Calculated properties

We ran HISS on tetragonal Na2MnGeS4 in I-4 and found that its average electron effective mass is 1.01 m_e. When tetragonal LaY3O4Br2I2 in I4mm is calculated with LDA, the average electron effective mass is 1.51 m_e. When trigonal BaBePH in P3m1 is calculated with r2SCAN, the average electron effective mass is 0.88 m_e. We ran rev-vdW-DF2 on triclinic W3Te2S4 in P1 and found that its average electron effective mass is 0.69 m_e. We ran HSE06+D3(BJ) on MgVI4 in R-3m and found that its average electron effective mass is 0.61 m_e. When trigonal Mg3CdZn2Se6 in P3m1 is calculated with r2SCAN, the average electron effective mass is 0.17 m_e. When Fr3TeS in P-6 is calculated with PBEsol, the average electron effective mass is 0.24 m_e. When tetragonal TaAsO5 in P4/n is calculated with r2SCAN, the average electron effective mass is 0.66 m_e. We ran PBEsol on rhombohedral CsK2BiF6 in R3 and found that its average electron effective mass is 1.43 m_e. When orthorhombic MgSiAsP in I2_12_12_1 is calculated with r2SCAN+rVV10, the average electron effective mass is 0.34 m_e. When tetragonal HfGeO4 in P-42_1m is calculated with WC, the average electron effective mass is 0.40 m_e. When rhombohedral Cd4Zn3Se7 in R3m is calculated with PBEsol, the average electron effective mass is 0.06 m_e. We ran PBEsol on tetragonal Ba2ScAgO4 in P4/mmm and found that its average electron effective mass is 1.66 m_e. We ran PBEsol on hexagonal KBeAs in P-6m2 and found that its average electron effective mass is 0.47 m_e. When Cs3AuCl2 in I4/mmm is calculated with rev-vdW-DF2, the average electron effective mass is 0.45 m_e. When orthorhombic Ca2Y2AgAuSe2Te4 in Amm2 is calculated with PBEsol, the average electron effective mass is 0.57 m_e. When hexagonal Ba3Pb3Sr2Ta4O18 in P-6 is calculated with r2SCAN+rVV10, the average electron effective mass is 1.08 m_e. We ran PBEsol+D3(BJ) on orthorhombic Ba3SSe2 in Immm (remark: doubtful) and found that its average electron effective mass is 0.37 m_e. When tetragonal LiBSiS4 in I-4 is calculated with TASK, the average electron effective mass is 0.50 m_e. We ran rVV10 on tetragonal VNO5 in P4/nmm (remark: doubtful: two programs disagree under rVV10) and found that its average electron effective mass is 1.54 m_e. When orthorhombic ordered Ga0.5Al0.5Te in Pnma is calculated with TASK, the average electron effective mass is 0.44 m_e. When trigonal NaKSeS in P3m1 is calculated with LDA, the average electron effective mass is 0.27 m_e. We ran r2SCAN on rhombohedral Zn3InAlSe6 in R3 and found that its average electron effective mass is 0.17 m_e. We ran PBEsol on monoclinic Ag2GaBTe2Se2 in C2 and found that its average electron effective mass is 0.09 m_e. We ran HSE06 on orthorhombic Sr2CuAgF8 in Fmmm and found that its average electron effective mass is 1.98 m_e. When orthorhombic MgZn3Te3Se in Amm2 is calculated with r2SCAN+rVV10, the average electron effective mass is 0.13 m_e. We ran PBEsol on rhombohedral H4SnNBr3 in R3 and found that its average electron effective mass is 0.39 m_e. When orthorhombic CsK4ClI4 in Immm is calculated with SCAN+rVV10, the average electron effective mass is 0.38 m_e. When Al6AsN5 in P31m is calculated with PBEsol, the average electron effective mass is 0.26 m_e. When CuAg2C3N3SeS2 in Cm is calculated with LDA, the average electron effective mass is 0.50 m_e. We ran r2SCAN+D4 on rhombohedral Ba2MgAlBO6 in R3m and found that its average electron effective mass is 0.50 m_e. We ran HSE06 on Ag2ZnF4 in I-4 and found that its average electron effective mass is 0.60 m_e.